DFT results

1. Pb3Ga3Ge2SbO14 (space group P321): r2SCAN magnitude of the Sb quadrupole coupling constant 49.1 MHz, highest nuclear quadrupole resonance frequency of antimony 14.7 MHz
2. Sr2B2S5 (space group P1, No. 1): r2SCAN+rVV10 second-order elastic constant C24 -1.5 GPa, second-order elastic constant C25 -1.9 GPa, second-order elastic constant C26 -6.6 GPa, second-order elastic constant C34 2.1 GPa, second-order elastic constant C35 -19.0 GPa, second-order elastic constant C36 -8.3 GPa
3. C16H13NO3 (space group P21): r2SCAN+rVV10 Vzz(N) -9.22 ×10²¹ V/m², nitrogen electric field gradient (EFG) asymmetry parameter 0.31, magnitude of the N quadrupole coupling constant 4.56 MHz, highest nuclear quadrupole resonance frequency of nitrogen 3.78 MHz
4. CoIr (space group C2/m, No. 12): r2SCAN R at λ = 450 nm 64 %, R at λ = 550 nm 65 %, R at λ = 633 nm 67 %, R at λ = 650 nm 68 %